Computed values

With HISS, we obtain for O-vacancy defect near the interface of an amorphous Al<sub>2</sub>O<sub>3</sub> film on amorphous In<sub>3</sub>GaZn<sub>2</sub>O<sub>8</sub> (at a depth of 1.3 Å in amorphous Al<sub>2</sub>O<sub>3</sub> from interface 1) (remark: one site in one model; one charge is only metastable; the defect moves or rebonds away from this site; a lower state of another sort isn't counted; a lower structure may be missing; the same calculation in HSE06 missed its lab check) a (+2/+1) charge transition level above the VBM of amorphous In<sub>3</sub>GaZn<sub>2</sub>O<sub>8</sub> of 4.89 eV and a (+2/0) charge transition level above the VBM of amorphous In<sub>3</sub>GaZn<sub>2</sub>O<sub>8</sub> of 4.13 eV. Calculations on Si_Hf defect near the interface between amorphous HfO<sub>2</sub> and the amorphous In<sub>3</sub>GaZn<sub>2</sub>O<sub>8</sub> beneath it (a-HfO<sub>2</sub> side, 2.5 Å from interface 1, site with 8 O nearest neighbors) with HISS (remark: one site in one model; a metastable level in HSE06; not converged with the cell's size; the same calculation in HSE06 missed its lab check) yield a (+1/0) charge transition level above the VBM of amorphous In<sub>3</sub>GaZn<sub>2</sub>O<sub>8</sub> of 1.07 eV.